{"compound": "Pd5Au", "space_group": "C2/m", "system": "(100) surface, 9.0 Å film", "method": "HSE", "calculated band gap Eg [eV]": 0.00}
{"compound": "PtSSe", "space_group": "R-3m", "system": "Rh replacing Pt (Rh_Pt), sublattice concentration 1/8", "method": "r²SCAN+rVV10", "remark": "doubtful: it includes the strain energy of another functional's geometry", "substitution energy E_sub [eV]": -0.17}
{"compound": "lanthanum niobium oxide LaNb2O6", "space_group": "C2/m", "method": "TM", "remark": "doubtful: it includes the strain energy of another functional's geometry", "ΔHf [eV/atom]": -2.97}
{"compound": "ScSeS (100)", "space_group": "P-1", "system": "film thickness 3.7 Å", "method": "HSE", "CBM depth below vacuum [eV]": 4.24}
{"compound": "Mg-La-Zn compound MgLa4Zn3", "space_group": "Pmmm", "system": "Sr replacing La (Sr_La) (next to 6 La, 2 Mg and 6 Zn), sublattice concentration 1/16", "method": "HSE", "substitution energy E_sub [eV]": 0.46}
{"compound": "Ta2VO6", "space_group": "C2/m", "method": "r²SCAN", "remark": "doubtful", "electron effective mass [m_0]": 1.48}
{"compound": "Ga2AlB2P5", "space_group": "Cm", "method": "GGA-PBEsol", "ΔHf [eV/atom]": -0.29}
{"compound": "calcium manganese oxide Ca2MnO4", "space_group": "Cmce", "system": "neutral missing Mn atom (V_Mn), 28-atom simulation cell", "method": "PBEsol+DMFT", "remark": "not the ground state", "max. long-lived d moment (PM state) [μ_B]": 2.875, "largest unscreened (instantaneous) d-shell local moment [μ_B]": 3.110}
{"compound": "In2AlN3", "space_group": "P63mc", "system": "neutral Al-on-In antisite (site 1 of 2), 48-atom cell, from the pure elements", "method": "PET-OMat-S (machine-learned potential)", "formation energy E_f [eV]": -2.95}
{"compound": "TbRh2B2C (100)", "space_group": "I4/mmm", "system": "film thickness 3.8 Å", "method": "GGA-PBEsol", "surface energy per unit area [J/m2]": 2.11}
{"compound": "Y3Sc3AsS5", "space_group": "Cm", "method": "HSE", "ΔHf [eV/atom]": -2.04}
{"compound": "sodium yttrium thallium chloride NaYTl2Cl6", "space_group": "R-3", "system": "(11-20) slab, film thickness 11.3 Å", "method": "HISS", "calculated band gap Eg [eV]": 5.14}
{"compound": "Ag-Cu-In compound Ag2Cu3In", "space_group": "Cm", "method": "GGA-PBEsol", "average volume per atom [Å³/atom]": 14.8}
{"compound": "palladium thallium selenide Pd3Tl2Se2", "space_group": "R-3m", "method": "r²SCAN", "average volume per atom [Å³/atom]": 21.3}
{"compound": "gallium aluminum carbide GaAl2C", "space_group": "P63/mmc", "method": "vdW-DF3-opt1", "density of states within about 0.4 eV of the Fermi energy [states/eV per atom]": 0.250}
{"compound": "K2CdGeSe4", "space_group": "I-4", "method": "HISS", "calculated band gap Eg [eV]": 2.91}